Simulation summary

* C at the asymmetric 52.2° grain boundary (3 -4 0)/(2 -11 10) (Σ75) in CsCl-type RuAl, lowest arrangement found, 3.0 solute atoms per nm²: r²SCAN (remark: not checked against measurements; the solute changed the boundary's structure) segregation energy from its most stable site in bulk RuAl (negative if bound) (mean per solute atom) -1.37 eV